First-principles data

Formula & Space group & Functional & Result \\
\hline
NaLi3C2O6 & C2/m & DFT-PBE & mean Na–neighbor distance (6 nearest neighbors) 2.359 Å; mean Li–neighbor distance (6 nearest neighbors) 2.283 Å \\
Na2AgAl3O6 & C2/m & DFT-PBEsol & mean Na–neighbor distance (6 nearest neighbors) 2.414 Å; mean Ag–neighbor distance (6 nearest neighbors) 2.424 Å \\
Na2CoAlO4 & C2/m & DFT-PBEsol & mean Na–neighbor distance (6 nearest neighbors) 2.324 Å \\
NaLiCoAlO4 & Cm & DFT-PBEsol & mean Na–neighbor distance (6 nearest neighbors) 2.246 Å; mean Li–neighbor distance (6 nearest neighbors) 2.200 Å \\